Computed values

the gas-phase dissociative ionization e⁻ + Ni(N2) → Ni⁺ + N2 + 2 e⁻
functional: CCSD(T)//ωB97X-D3(BJ)
remark: not checked against measurements; a large triples correction
thermochemical threshold energy at 0 K: 8.53 eV